Computed values

The oxygen recoil atom in Si₂N₂O (Si2N2O-type structure (a > b > c), 2 Si neighbours, 200 atoms, 0 K, knock-on launched ≈3° from [010], 74° off the nearest bonded-neighbour direction, 1.6 Å impact parameter with the Si atom 0.4 Å ahead, single 18.8 eV recoil) was studied in r2SCAN molecular dynamics, where its minimum O–Si distance reached in the cell equals 1.51 Å and its minimum Si–Si pair separation r_min attained in the simulation box equals 2.27 Å.